DFT results

r²SCAN+rVV10 run on tetragonal CO4SF2 (P-421m, no. 113), (113) face finished: surface energy = 0.12 J m-2
r2SCAN run on orthorhombic intermetallic ScWOs (Imma, no. 74), (011) face finished: surface energy = 2.59 J m-2
r2SCAN run on orthorhombic intermetallic Na3PtAg2Sn3 (Cmc21, no. 36), (100) face finished: surface energy = 0.57 J m-2
r²SCAN+rVV10 run on Cs2SnSe3 (C2/m), (20-1) surface finished: surface energy = 0.22 J m-2
r2SCAN run on tetragonal nickel aluminum silicide Ni3Al2Si3 (P4/nmm, no. 129), (102) face, spin-unpolarized finished: surface energy = 1.53 J m-2
r2SCAN run on VRe2 (I4/mmm), (110) surface finished: surface energy = 3.36 J m-2
r2SCAN run on hexagonal calcium gold antimonide CaAuSb (P63mc, no. 186), (10-12) face finished: surface energy = 0.62 J m-2
r2SCAN run on Cu2Al (I4/mmm), (110) surface finished: surface energy = 1.28 J m-2
r2SCAN run on monoclinic Ca3Ba2Si2N6 (C2/m, no. 12), (11-1) face finished: surface energy = 0.65 J m-2
r2SCAN run on hexagonal intermetallic LaFe3Pt2 (P6/mmm, no. 191), (10-10) face finished: surface energy = 1.49 J m-2
r2SCAN run on monoclinic Sn(PO4)(OH)·H2O (P21/c, no. 14), (101) face finished: surface energy = 0.31 J m-2
r2SCAN run on Ni6V2O9 (P-31c), (2-1-13) surface finished: surface energy = 1.21 J m-2
r2SCAN run on monoclinic intermetallic Y9Co8Al7 (Pm, no. 6), (102) face finished: surface energy = 1.15 J m-2
r²SCAN+U run on cubic copper titanium tantalum oxide Cu3Ti2Ta2O12 (Pn-3, no. 201), (100) face finished: surface energy = 1.08 J m-2
r²SCAN+rVV10 run on cubic intermetallic Pt6CuPb (Fm-3m, no. 225), (331) face finished: surface energy = 1.75 J m-2
r2SCAN run on monoclinic neodymium osmium boride Nd2Os3B5 (C2, no. 5), (100) face finished: surface energy = 1.67 J m-2
r2SCAN run on orthorhombic calcium titanium oxide Ca2TiO4 (Pbca, no. 61), (010) face finished: surface energy = 0.96 J m-2
r2SCAN run on LiYTe2 (P-3m1), (10-11) surface finished: surface energy = 0.44 J m-2
r2SCAN run on orthorhombic magnesium gallium aluminum oxide MgGaAlO4 (Imma, no. 74), (001) face finished: surface energy = 1.43 J m-2
r2SCAN run on orthorhombic barium silver oxide Ba2Ag2O5 (Pbam, no. 55), (101) face finished: surface energy = 0.89 J m-2
r2SCAN run on cubic lithium hafnium nitride LiHf3N4 (Pm-3m, no. 221), (110) face finished: surface energy = 1.82 J m-2
r2SCAN run on Pd3Ag2Au4 (P31m), (0001) surface finished: surface energy = 0.95 J m-2
r2SCAN run on monoclinic Zr2GeO6 (P2/c, no. 13), (010) face finished: surface energy = 1.23 J m-2
r²SCAN+rVV10 run on monoclinic tantalum triselenide (P21/m, no. 11), (101) face finished: surface energy = 0.33 J m-2